rev-vdW-DF2 predicts that cyclo[C(O)CCH2CHCHCHCHCH](ads) + O(ads) → cyclo[C(O)CCH2CHCHCCHCH](ads) + OH(ads) on Rh(100) (remark: this method missed its lab check; a lower path, on which other bonds change too, may exist) has an activation energy Ea (reference: reactants adsorbed separately) of 1.34 eV.